First-principles data

Compound & Space group & System & Theory & G0W0 quasiparticle energy of the lowest unoccupied d level measured from E$_C$ (r2SCAN start) [eV] \\
\hline
CaMn$_2$Sb$_2$ & P$\bar{3}$m1, no. 164 & start: r²SCAN & spin-polarised G₀W₀@r2SCAN & 0.00 \\